Simulation summary

When Pt substituting for Ru in filled skutterudite LaRu4As12 [Im-3] (1 in 8) is calculated with SevenNet-l3i5 (machine-learned potential), the ΔE_sub is -0.27 eV.

We ran MS-B86bl on carbon replacing aluminum in sodalite-type Al6Ca4O13 (1 of 12 replaced) (remark: doubtful: it includes the strain energy of another functional's geometry) and found that its ΔE_sub is 7.78 eV.

We ran HSE06 on zinc replacing nickel in AgNiTi [I4mm, No. 107] (1 of 9 replaced) and found that its ΔE_sub is 0.63 eV.

When Nb substituting for Sc in ScCo4Sb2 [P42/mnm] (1 in 4) is calculated with optPBE-vdW (remark: doubtful: it includes the strain energy of another functional's geometry), the ΔE_sub is 2.01 eV.

We ran LDA on Fe substituting for Mn in MnCo2 [Fd-3m] (1 in 8) (remark: doubtful: it includes the strain energy of another functional's geometry) and found that its ΔE_sub is -0.26 eV.

We ran HSE06 on lanthanum replacing strontium in NO2SrTa [I4cm, No. 108] (1 of 8 replaced) (remark: doubtful: it includes the strain energy of another functional's geometry) and found that its ΔE_sub is -0.32 eV.

We ran PBEsol on Fe substituting for Mn in LaMn2SiN [Cmcm] (1 in 12) (remark: not the ground state) and found that its ΔE_sub is 0.00 eV.

When sodium replacing aluminum in double perovskite AlNbO6Sr2 (1 of 4 replaced) is calculated with r2SCAN+rVV10, the ΔE_sub is 9.53 eV.